Calculated properties

[DFT (r2SCAN)] BaLa2S4 [Cmcm]: volume = 29.5 Å³ per atom
[DFT (r2SCAN)] barium selenate [Cmcm]: formation energy = -1.84 eV per atom; vs measured: BaSeO4 (Pnma): formation enthalpy = -1144 kJ/mol (single crystal, 298 K, solution calorimetry)
[r²SCAN+U] Li3Ni2RhO6 [C2]: largest atomic moment = 1.61 μB, magnetisation = 0.22 T, size of the spin polarisation at Fermi level = 100 %
[DD-r²SCANH with spin-orbit coupling] RhSbO4 [P-421m]: excess of the least direct gap over the band gap by DD-r2SCANH = 0.03 eV
[hybrid DFT (HSE06)] Tm2TeS2 [Immm] (remark: 4f levels left out): theoretical least direct gap = 2.87 eV
[DFT (r2SCAN)] Cu2SiTe3 [Cc]: volume = 26.0 Å³ per atom
[r²SCAN+rVV10] NbSbTe2 [P-3m1]: formation energy = -0.34 eV per atom
[DFT (r2SCAN)] aluminum triazide [R32]: theoretical least direct gap = 3.00 eV
[DFT (r2SCAN)] BaAuBi [P63/mmc]: theoretical band gap = 0.00 eV
[DFT-PBE] AgRhS2 [R-3m]: formation energy = -0.37 eV per atom
[r²SCAN+rVV10] Cs2InBr5 [Cmcm]: magnetic moment = 0.00 μB per atom
[r²SCAN+rVV10] lead metasilicate [R-3]: magnetic moment = 0.00 μB per atom
[hybrid DFT (HSE06)] SrSm2BeO5 [P2221] (remark: 4f levels left out): theoretical band gap = 5.41 eV
[r²SCAN+rVV10] Na2SrC [Fm-3m]: density = 3.24 g/cm³, cohesive energy = 1.97 eV/atom
[DFT-PBE] CsB6S3 [R-3]: theoretical band gap = 0.00 eV
[DFT (r2SCAN)] Ti3ZnC2 MAX phase: bulk modulus = 155 GPa
[r²SCAN+rVV10] TlBa2GdTe4 [Fmm2]: largest atomic moment = 7.05 μB, magnetisation = 0.00 T, lead of parallel spins over the best other order = -5 meV per magnetic atom
[DFT-PBE] BeCN2 [P42/mmc]: volume = 14.3 Å³ per atom
[DFT (r2SCAN)] Cs3CrO4Cl [I4/mcm]: theoretical band gap = 3.48 eV
[DFT (r2SCAN)] K2CoO2 [Pnma]: volume = 18.2 Å³ per atom
[r²SCAN+rVV10] RbBe3H7 [P3m1]: formation energy = -0.06 eV per atom
[DFT-PBE] TaRuP [Pnma]: magnetic moment = 0.00 μB per atom
[r²SCAN+rVV10] kermesite (antimony oxysulfide) [P-1]: magnetic moment = 0.00 μB per atom
[DFT-PBE] V2FeB6 [P6/mmm]: magnetic moment = 0.00 μB per atom
[r²SCAN+D4] Sb4H3Cl9 [Pm]: lowest optical vibration at Γ = 18 cm⁻¹, highest vibration at Γ, with the longitudinal shift = 1925 cm⁻¹
[DFT (r2SCAN)] NaNi5O6 [C2/m]: largest atomic moment = 1.58 μB, magnetisation = 0.11 T, size of the spin polarisation at Fermi level = 100 %, lead of parallel spins over the best other order = -81 meV per magnetic atom
[DFT (r2SCAN)] Li2GeO3 [Cmc21]: oxidation limit against Li = 3.65 V, capacity for Li of the first step of oxidation = 239 mAh/g, capacity for Li of the first step of reduction = 199 mAh/g
[r²SCAN+rVV10] cadmium thiogallate (CdGa2S4): density = 4.03 g/cm³, energy above competing phases = -30 meV/atom, cohesive energy = 3.66 eV/atom; vs measured: density = 4.03 g/cm³ (defect chalcopyrite)
[DFT (r2SCAN)] ZrCoAl [Cmcm]: density = 6.31 g/cm³, energy above competing phases = 86 meV/atom, cohesive energy = 5.11 eV/atom, states at Fermi level = 0.75 per eV per atom
[r²SCAN+U] Mn2FeF6 [Cmmm]: density = 4.01 g/cm³, energy above competing phases = 2 meV/atom
[DFT (r2SCAN)] YBiV2O8 [I-4m2]: density = 5.29 g/cm³, energy above competing phases = 5 meV/atom, cohesive energy = 5.91 eV/atom
[DFT-PBE] Fe2WGe [Fm-3m]: formation energy = 0.06 eV per atom